Calculated properties

Q: What does GW (G₀W₀@r2SCAN) give for the (100) surface of Rb2TiCl4Br2 (I4/mmm) (7.1 Å film)?
A: The theoretical E_g is 5.54 eV.

Q: What does PBEsol+D3(BJ) give for the (010) surface of RbHS (P21/m) (15.1 Å film)?
A: The theoretical E_g is 2.92 eV.